Sn3InAg4Ba2 [No. 21], substitutional Ge impurity at the Sn site (5-fold site), 1 in 9 by DFT-HSE06 → substitutional energy 0.28 eV
SnBa3N(11-20) surface [No. 194], 7.6 Å film by DFT-r2SCAN → γ_surf 0.49 J/m²
HfTiNi2Si8 [P1] by DFT-r2SCAN → mean density of states in a window of roughly ±0.4 eV centred on E_F 0.367 states/eV per atom
chalcopyrite zinc silicon phosphide [No. 122], substitutional Ru impurity at the Zn site, 6.25% Ru by DD-RSH-CAM (remark: doubtful) → calculated maximum bandgap in the neighbourhood of the Fermi energy 0.999 eV; vs measured: undoped ZnSiP2 (chalcopyrite, I-42d): band gap 2.05 eV (single crystal, 298 K, approximate value)
Al8Ir2W [No. 71] by DFT-PBEsol → mean atomic volume 15.0 Å³ per atom
Sc4Y [No. 139], neutral vacancy on the Y sublattice, 25-atom cell by DFT-PBEsol → mean density of states in a window of roughly ±0.4 eV centred on E_F 1.800 states/eV per atom
Ta2Nb4C3 [Cm], neutral Nb vacancy (site 1 of 4), 27-atom cell by DFT-PBEsol → mean density of states in a window of roughly ±0.4 eV centred on E_F 0.508 states/eV per atom
ordered Zr0.5Ti0.5Se2 [No. 10], substitutional Ru impurity at the Ti site, 1 in 4 by r2SCAN+rVV10 → substitutional energy 3.56 eV
BeCu2SiTe4 [I-42m], Bi substituting for Te, 1 in 16 by r2SCAN+D4 (remark: doubtful) → substitutional energy 1.24 eV
Ga3Ti2(110) surface [No. 83], 8.8 Å film by r2SCAN+SOC → vacuum work function 3.73 eV
Zn4Cu3La2Mg [No. 115], neutral Cu-on-Zn antisite defect (site 1 of 3), 40-atom cell, from the pure elements by r2SCAN+SOC (remark: doubtful: it includes the strain energy of another functional's geometry) → energy of formation 0.39 eV
Pd6Ca2Sb [No. 12], substitutional Li impurity at the Pd site (10-fold site), 1 in 24 by DFT-r2SCAN → lattice parameter along the a axis 9.904 Å, lattice parameter b 5.696 Å, c-axis length 6.272 Å, average distance from the dopant site to its 10 nearest neighbors 2.816 Å, volumetric strain based on volume per atom -0.003 %
Ni7Pt4Fe5 [No. 47] by DFT-r2SCAN → mean density of states in a window of roughly ±0.4 eV centred on E_F 0.635 states/eV per atom, spin polarization P close to the Fermi level -58.89 %, maximum local spin moment 3.372 μ_B
Zn3NiRh2(10-10) surface [No. 164], 10.8 Å film by DFT-HSE06 → calculated band gap 0.00 eV
Pd5Se2 [No. 15] by MACE-MPA-0 (machine-learned potential) (remark: without LO-TO splitting) → highest Γ-point phonon frequency 171 cm^-1
NaNbO3 [R3c], Hg substituting for Na, 1 in 8 by DFT-r2SCAN → net spin magnetization integrated over the cell 1 μ_B, maximum local spin moment 0.266 μ_B